Simulation summary

transition-state theory on r2SCAN+rVV10 run on bare (111) face of copper, reaction SiH3(NSi2H6) → SiH3* + NSi2H6* at a full inhibitor layer of aniline (bound by aniline → C6H6N* + ½ H2; 5.4 per nm²), less one molecule per cell,, 1.48 nm² supercell, gas pressure 10 Pa (remark: not checked against measurements; the inhibitors move aside, over an unknown barrier; with estimated vibrations) finished: log10 of the attempt frequency for reaction from the adsorbed state in s⁻¹ at 250 °C = 10.0, log10[k(250 °C)/s⁻¹] for the adsorbed precursor state reacting = 1.2